Calculations on Li<sub>2</sub>CaGeO<sub>4</sub> (lithium calcium germanate) (I-42m) with Boltzmann equation in the hybrid HSE06 yield a share of the lattice thermal conductivity that is tunnelling between modes in HSE06 at 300 K of 6.14 %, a ratio of the best direction's lattice thermal conductivity to the worst's at 300 K by the Boltzmann equation in HSE06 of 1.53, a lattice thermal conductivity in its worst direction at 300 K by the Boltzmann equation in HSE06 of 4.70 W/(m K), a mean width of the phonons, as a share of their frequency, in HSE06 at 300 K of 2.3 % and a mean lattice thermal conductivity at 300 K by the Boltzmann equation in HSE06 of 6.36 W/(m K).
With Boltzmann equation in the hybrid HSE06, we obtain for NaCu<sub>3</sub>O<sub>2</sub> (Ibam) a share of the lattice thermal conductivity that is tunnelling between modes in HSE06 at 300 K of 3.68 %, a ratio of the best direction's lattice thermal conductivity to the worst's at 300 K by the Boltzmann equation in HSE06 of 1.97, a lattice thermal conductivity in its worst direction at 300 K by the Boltzmann equation in HSE06 of 4.17 W/(m K), a mean width of the phonons, as a share of their frequency, in HSE06 at 300 K of 1.8 % and a mean lattice thermal conductivity at 300 K by the Boltzmann equation in HSE06 of 6.39 W/(m K).
Calculations on NaLiCrO<sub>4</sub> (Cmcm) with Boltzmann equation in the hybrid HSE06 yield a share of the lattice thermal conductivity that is tunnelling between modes in HSE06 at 300 K of 13.66 %, a ratio of the best direction's lattice thermal conductivity to the worst's at 300 K by the Boltzmann equation in HSE06 of 2.30, a lattice thermal conductivity in its worst direction at 300 K by the Boltzmann equation in HSE06 of 1.56 W/(m K), a mean width of the phonons, as a share of their frequency, in HSE06 at 300 K of 7.4 % and a mean lattice thermal conductivity at 300 K by the Boltzmann equation in HSE06 of 2.46 W/(m K).
With Boltzmann equation in the hybrid HSE06, we obtain for chalcopyrite magnesium silicon arsenide a share of the lattice thermal conductivity that is tunnelling between modes in HSE06 at 300 K of 0.63 %, a ratio of the best direction's lattice thermal conductivity to the worst's at 300 K by the Boltzmann equation in HSE06 of 1.00, a lattice thermal conductivity in its worst direction at 300 K by the Boltzmann equation in HSE06 of 19.91 W/(m K), a mean width of the phonons, as a share of their frequency, in HSE06 at 300 K of 0.5 % and a mean lattice thermal conductivity at 300 K by the Boltzmann equation in HSE06 of 19.93 W/(m K).
With Boltzmann equation in the hybrid HSE06, we obtain for ordered Ga<sub>1.5</sub>Al<sub>0.5</sub>O<sub>3</sub> (R-3) a share of the lattice thermal conductivity that is tunnelling between modes in HSE06 at 300 K of 5.93 %, a ratio of the best direction's lattice thermal conductivity to the worst's at 300 K by the Boltzmann equation in HSE06 of 1.28, a lattice thermal conductivity in its worst direction at 300 K by the Boltzmann equation in HSE06 of 11.06 W/(m K), a mean width of the phonons, as a share of their frequency, in HSE06 at 300 K of 1.7 % and a mean lattice thermal conductivity at 300 K by the Boltzmann equation in HSE06 of 12.09 W/(m K).
With Boltzmann equation in the hybrid HSE06, we obtain for Bi<sub>2</sub>NiO<sub>6</sub> (P4<sub>2</sub>/mnm) a share of the lattice thermal conductivity that is tunnelling between modes in HSE06 at 300 K of 2.32 % and a mean width of the phonons, as a share of their frequency, in HSE06 at 300 K of 1.2 %.
With Boltzmann equation in the hybrid HSE06, we obtain for CaGeO<sub>3</sub> (calcium metagermanate) (R-3) a share of the lattice thermal conductivity that is tunnelling between modes in HSE06 at 300 K of 4.92 %, a ratio of the best direction's lattice thermal conductivity to the worst's at 300 K by the Boltzmann equation in HSE06 of 1.42, a lattice thermal conductivity in its worst direction at 300 K by the Boltzmann equation in HSE06 of 7.69 W/(m K), a mean width of the phonons, as a share of their frequency, in HSE06 at 300 K of 2.1 % and a mean lattice thermal conductivity at 300 K by the Boltzmann equation in HSE06 of 9.83 W/(m K).
Calculations on MgMn<sub>2</sub>(PO<sub>4</sub>)<sub>2</sub> (P-1) with Boltzmann equation in the hybrid HSE06 yield a share of the lattice thermal conductivity that is tunnelling between modes in HSE06 at 300 K of 9.53 % and a mean width of the phonons, as a share of their frequency, in HSE06 at 300 K of 3.1 %.